First-principles data

Al3P2As (I-4m2, #119), biaxially strained by +1% in the (001) plane
functional: GGA-PBEsol
strain-induced change in total energy: 1.541 meV/atom
mean in-plane stress (negative in compression): 1.165 GPa

ordered LiIn0.5Al0.5Se0.5S1.5 (Cm, #8)
functional: PBEsol+D3(BJ)
calculated band gap Eg: 1.82 eV

HgSnBiSb (I2_12_12_1, #24)
functional: OFR2
atomic volume: 35.7 Å³/atom

CsAlSe3 (Cc, #9), biaxially strained by -0.8% in the (001) plane
functional: PET-OMAD-S (machine-learned potential)
lowest optical phonon frequency at Γ (imaginary shown as negative): 24.95 1/cm

Ga2SSe2 (Imm2, #44)
functional: HLE17
electron effective mass: 0.25 m_0

ordered AlSeBr0.25Cl0.25I0.5 (P1, #1)
functional: r²SCAN+D3(BJ)
remark: without LO-TO splitting
highest-frequency Γ mode without LO–TO splitting: 536 1/cm

CrTaAs2 (P-3m1, #164)
functional: r²SCAN
atomic volume: 17.4 Å³/atom

SrMgAg2Si2 (C2/m, #12)
functional: HISS
calculated band gap Eg: 0.00 eV